DFT results

Task: estimate the r2SCAN+rVV10 result for a zero-bias MIM junction of FE ZrO2(001) (Pca2_1) with Mo(110) on both sides (8 cation planes thick, bcc Mo strained to fit the film, abrupt single-domain model, polarization counted from cubic fluorite, with 1/2 O added for each outermost cation at its top interface, polarized toward the top interface, planes counted from the interface that the polarization points away from) (remark: not checked against measurements).
Answer: layer-projected DOS at the Fermi energy, cation layer 1 0.085 per eV per cation, layer-projected DOS at the Fermi energy, cation layer 2 0.0050 per eV per cation, layer-projected DOS at the Fermi energy, cation layer 3 0.00029 per eV per cation, layer-projected DOS at the Fermi energy, cation layer 4 2.7e-05 per eV per cation, layer-projected DOS at the Fermi energy, cation layer 5 3.5e-05 per eV per cation and layer-projected DOS at the Fermi energy, cation layer 6 0.00046 per eV per cation

Q: What does r2SCAN+rVV10 give for a shorted capacitor of polar (Pca21) HfO2 (111) between Ru(0001) electrodes (6 cation planes thick, hcp Ru strained to fit the film, abrupt single-domain model, polarization counted from cubic fluorite, polarized from bottom to top, with one O vacancy just above cation plane 4 from the bottom (by its place in the cubic fluorite), on a site that is threefold in the bulk, one per 45 Å², neutral cell, planes counted from the interface that the polarization points away from) (remark: not checked against measurements; the defect may be spread over several sites)?
A: The layer-projected DOS at the Fermi energy, cation layer 1 is 0.10 per eV per cation, the layer-projected DOS at the Fermi energy, cation layer 2 is 0.0054 per eV per cation, the layer-projected DOS at the Fermi energy, cation layer 3 is 0.00039 per eV per cation, the layer-projected DOS at the Fermi energy, cation layer 4 is 0.00040 per eV per cation, the layer-projected DOS at the Fermi energy, cation layer 5 is 0.0084 per eV per cation and the layer-projected DOS at the Fermi energy, cation layer 6 is 0.16 per eV per cation.

Task: estimate the r2SCAN+rVV10 result for a shorted metal-ferroelectric-metal structure of Pca2_1 Hf0.5Zr0.5O2(001) with Ti-terminated TiN(111) as top and bottom electrodes (8 cation planes thick, ordered alloy, rock-salt TiN strained to fit the film, abrupt single-domain model, polarization counted from cubic fluorite, polarized from bottom to top, with one added H atom between cation planes 5 and 6 from the bottom, one per 79 Å², neutral cell, planes counted from the interface that the polarization points away from) (remark: not checked against measurements; the film became distorted at an interface).
Answer: layer-projected DOS at the Fermi energy, cation layer 1 0.23 per eV per cation, layer-projected DOS at the Fermi energy, cation layer 2 0.012 per eV per cation, layer-projected DOS at the Fermi energy, cation layer 3 0.0015 per eV per cation, layer-projected DOS at the Fermi energy, cation layer 4 0.00017 per eV per cation, layer-projected DOS at the Fermi energy, cation layer 5 0.00049 per eV per cation and layer-projected DOS at the Fermi energy, cation layer 6 0.0077 per eV per cation

Q: What does r2SCAN+rVV10 give for a shorted capacitor of wurtzite Al0.67Sc0.33N (0001) between Ti-ended TiN(111) electrodes (8 cation planes thick, ordered alloy with zigzag chains of the rarer cation, rock-salt TiN strained to fit the film, abrupt single-domain model, polarized from bottom to top, with one N vacancy in the layer of cation plane 5 from the bottom, one per 55 Å², neutral cell, planes counted from the interface that the polarization points away from) (remark: not checked against measurements; the electrode is strained by up to 5.6%)?
A: The layer-projected DOS at the Fermi energy, cation layer 1 is 0.048 per eV per cation, the layer-projected DOS at the Fermi energy, cation layer 2 is 0.0093 per eV per cation, the layer-projected DOS at the Fermi energy, cation layer 3 is 0.0012 per eV per cation, the layer-projected DOS at the Fermi energy, cation layer 4 is 0.00038 per eV per cation, the layer-projected DOS at the Fermi energy, cation layer 5 is 0.0010 per eV per cation and the layer-projected DOS at the Fermi energy, cation layer 6 is 0.00080 per eV per cation.

Task: estimate the r2SCAN+rVV10 result for a shorted capacitor of polar (Pca21) Hf0.5Zr0.5O2 (001) between Si-ended CoSi2(001) electrodes (8 cation planes thick, ordered alloy, fluorite-type CoSi2 strained to fit the film, abrupt single-domain model, polarization counted from cubic fluorite, with 1/2 O added and 1/2 H added for each outermost cation at its top interface, polarized away from the top interface, planes counted from the interface that the polarization points away from) (remark: not checked against measurements; the electrode is strained by up to 5.1%; an electrode reconstructed).
Answer: layer-projected DOS at the Fermi energy, cation layer 1 0.012 per eV per cation, layer-projected DOS at the Fermi energy, cation layer 2 0.0010 per eV per cation, layer-projected DOS at the Fermi energy, cation layer 3 6.2e-05 per eV per cation, layer-projected DOS at the Fermi energy, cation layer 4 6e-06 per eV per cation, layer-projected DOS at the Fermi energy, cation layer 5 4.1e-05 per eV per cation and layer-projected DOS at the Fermi energy, cation layer 6 0.00051 per eV per cation